formula & system & functional & remark & result \\
\hline
the reaction Si3H8* → SiH3SiH2SiH2* + H* on Si-terminated C54-TiSi2(111) precovered with 8.8 Br per nm² & 1.36 nm² cell & optB88-vdW//rev-vdW-DF2 & the same calculation in rev-vdW-DF2 missed its lab check on clean surfaces' barriers; the surface itself rearranges; the layer rearranges into a lower form than its reference; it may split as it lands; the layer has a lower arrangement that the search missed; counts from the reactant's rearranged layer; the top may be too high, as its layer is in a higher form than the reactant's; the search may have missed a lower arrangement of the layer; may include a further rebuilding of the surface; the layer is metastable & activation energy from the adsorbed reactant 2.32 eV \\
CH$_{2}$OH(a) → CH$_{2}$(a) + OH(a) on the iridium (100) surface & - & r²SCAN+rVV10//rev-vdW-DF2 & the same calculation in rev-vdW-DF2 missed its lab check & activation energy from the adsorbed reactant 0.60 eV \\
reaction SiHCl$_{3}$* → SiHCl$_{2}$* + Cl* on Ni-terminated δ-Ni$_{2}$Si(100) (axes b < a < c) precovered with 13.4 Si per nm² & surface cell area 1.05 nm² & r²SCAN+rVV10//rev-vdW-DF2 & the same calculation in rev-vdW-DF2 missed its lab check on clean surfaces' barriers & activation energy from the adsorbed reactant 0.52 eV; E$_{a}$,app (from the gas-phase reactant) 0.04 eV \\
CH$_{3}$CNHCH$_{2}$* dissociation to CH$_{3}$CNHCH* + H* on the CoSi$_{2}$(110) surface exposing both Co and Si & - & optB88-vdW//rev-vdW-DF2 & the same calculation in rev-vdW-DF2 missed its lab check & activation energy from the adsorbed reactant 0.77 eV \\